Simulation summary

compound & space group & system & theory & remark & phonon-limited resistivity at 300 K [μΩ cm] \\
\hline
HfWN2 & P-6m2 & - & DFT-PBEsol & doubtful & 34.8 \\
Mo1 Ru1 & R-3m & at the lattice parameters of RuNi & DFT-PBEsol & - & 6.6 \\
antiperovskite Sc3InN & Pm-3m & - & DFT-r2SCAN & - & 21.5 \\
Cd1 Sr1 & Pm-3m & [001]–[110] shear strain: +2.25% & DFT-PBEsol & - & 20.2 \\